Formula  Symmetry  Case  Method  Remark  Highest optical phonon frequency at Γ [cm⁻¹]
CdBe4S2Se3  Imm2, no. 44  +3% uniaxial strain along [010]  PBEsol  without LO-TO splitting  583
CuInCl4  I-4, no. 82  -  r2SCAN  without LO-TO splitting  311
Sc2N  R-3m, no. 166  -  HSEsol  without LO-TO splitting  497
MgSnF6  R-3  -  PBEsol  without LO-TO splitting  612